Compound, Space group, Case, Theory, Remark, Result, expt.
TaZn2, "Fd-3m, No. 227", -, r2SCAN+SOC, -, density of states at the Fermi level 0.385 states/eV per atom, -
MgP2S6Zr, -, "atomically thin sheet, at the lattice parameters of MgP2TiS6", LDA, -, density of states at the Fermi level 0.557 states/eV per atom, -
ReTe2, R3m, -, PBE, -, density of states at the Fermi level 0.832 states/eV per atom; mean Fermi velocity 2.401 10⁵ m/s, -
Al2BiP, "R-3m, No. 166", (0001) in-plane biaxial strain of +1.2%, PBEsol, -, "density of states at the Fermi level 0.408 states/eV per atom; mean Fermi velocity 9.595 10⁵ m/s; energy relative to the unstrained cell 2.403 meV/atom; mean in-plane stress, positive in tension 1.470 GPa", -
Zr3Sc, Pm-3m, +2.25% shear strain between [110] and [001], vdW-DF-cx, -, density of states at the Fermi level 1.610 states/eV per atom, -
B2 MnNi, -, at a pressure of 16 GPa, r2SCAN, -, density of states at the Fermi level 0.602 states/eV per atom; mean Fermi velocity 4.209 10⁵ m/s; spin polarisation near the Fermi level -50.18 %; largest spin moment on one atom 3.711 μB, -
Ag3Mg, "P63/mmc, No. 194", at the lattice parameters of MgCd3, PBEsol, -, density of states at the Fermi level 0.274 states/eV per atom, -
InHfZr3AlN2, P3m1, -, PBE, -, density of states at the Fermi level 0.366 states/eV per atom, -
HfReS2Se2, "P3m1, No. 156", -, PBEsol, -, density of states at the Fermi level 0.589 states/eV per atom, -
bcc Pt, -, -, MS2, -, density of states at the Fermi level 0.901 states/eV per atom; mean Fermi velocity 7.520 10⁵ m/s, -
AsGaInN, "P3m1, No. 156", uniaxial strain ∥ [1-100]: +2.4%, PBE, -, density of states at the Fermi level 0.353 states/eV per atom, -
InSb, P4/nmm, on the lattice of InBi, r2SCAN+rVV10, doubtful, density of states at the Fermi level 0.266 states/eV per atom; mean Fermi velocity 6.082 10⁵ m/s, -
Cu3Pd, "Pm-3m, No. 221", at the lattice parameters of AuCu3, PBEsol, doubtful, density of states at the Fermi level 0.436 states/eV per atom; mean Fermi velocity 6.316 10⁵ m/s, -
C4Ta3Zr, "Pmmm, No. 47", -, optB88-vdW, "doubtful: the k-mesh, or the interpolation on it, may be too coarse", density of states at the Fermi level 0.355 states/eV per atom, -
FeLa2MnO6, "P4/mmm, No. 123", at a pressure of 5 GPa, r2SCAN, -, density of states at the Fermi level 0.265 states/eV per atom; spin polarisation near the Fermi level -39.71 %, -
B1 NZr, -, -, r2SCAN+rVV10, -, density of states at the Fermi level 0.323 states/eV per atom; mean Fermi velocity 10.58 10⁵ m/s, -
AuS2Sb, "C2/m, No. 12", at a pressure of 1.5 GPa, PBE+D3, -, density of states at the Fermi level 0.228 states/eV per atom; mean Fermi velocity 8.459 10⁵ m/s, -
BiO4V, "P-4m2, No. 115", at a pressure of 10 GPa, WC, doubtful: it relaxed to a cell whose proportions differ from the given one's by over 8%, density of states at the Fermi level 0.549 states/eV per atom, -
CuFe7C2, P4/mmm, -1.5% biaxial strain in the (001) plane, LDA, doubtful, density of states at the Fermi level 0.609 states/eV per atom; energy relative to the unstrained cell 8.532 meV/atom, -
VMn, Pm-3m, -1% biaxial strain in the (001) plane, PBE, -, "density of states at the Fermi level 0.296 states/eV per atom; mean Fermi velocity 5.672 10⁵ m/s; energy relative to the unstrained cell 4.225 meV/atom; mean in-plane stress, positive in tension -5.594 GPa", -
HfNbO6Pb2, "P4/mmm, No. 123", "under uniaxial strain of +1% in the [001] direction, other dimensions fixed", PBEsol, -, "density of states at the Fermi level 0.407 states/eV per atom; energy relative to the unstrained cell 1.286 meV/atom; uniaxial stress, positive in tension 3.166 GPa", -
As3PPb6, "R-3m, No. 166", -, PBE, "doubtful: the k-mesh, or the interpolation on it, may be too coarse", density of states at the Fermi level 0.161 states/eV per atom, -
Fe4SrZr, "F-43m, No. 216", at a pressure of 16 GPa, r2SCAN, -, density of states at the Fermi level 1.003 states/eV per atom; spin polarisation near the Fermi level -62.31 %; largest spin moment on one atom 2.316 μB, -
C2N3Nb3Zr2, "Cm, No. 8", uniaxial strain ∥ [100]: +1.5%, r2SCAN, -, density of states at the Fermi level 0.331 states/eV per atom, -
O3SnZn, "Cm, No. 8", -, PBEsol, -, density of states at the Fermi level 0.041 states/eV per atom, -
ClZr, "R-3m, No. 166", -, PBE+D3(BJ), -, density of states at the Fermi level 0.295 states/eV per atom; mean Fermi velocity 2.048 10⁵ m/s, -
PbSi, "Fm-3m, No. 225", -, PBE, -, density of states at the Fermi level 0.609 states/eV per atom; mean Fermi velocity 13.14 10⁵ m/s, -
hexagonal Ag2O, "P-3m1, No. 164", -, PBEsol, -, density of states at the Fermi level 0.680 states/eV per atom; mean Fermi velocity 3.649 10⁵ m/s, -
CZr, "P63/mmc, No. 194", -, r2SCAN, -, density of states at the Fermi level 0.152 states/eV per atom; mean Fermi velocity 6.720 10⁵ m/s; shear modulus (Hill average) 134.9 GPa; Young's modulus (Hill average) 337.9 GPa; energy relative to the rocksalt structure 199.9 meV/atom, "CZr (Fm-3m): shear modulus = 172 GPa (single crystal, 298 K, carbon-deficient, C/Zr 0.89-0.94); CZr (face-centred cubic, Fm-3m): Young's modulus = 380 GPa (293 K)"
ZrTi2N3, Immm, -, r2SCAN+rVV10, -, density of states at the Fermi level 0.419 states/eV per atom, -
In2TeS, R-3m, -, r2SCAN+rVV10, -, density of states at the Fermi level 0.502 states/eV per atom; mean Fermi velocity 7.792 10⁵ m/s, -
Al2PdRu, "P4/mmm, No. 123", at the lattice parameters of RuNiAl2, LDA, -, density of states at the Fermi level 0.194 states/eV per atom; mean Fermi velocity 8.106 10⁵ m/s, -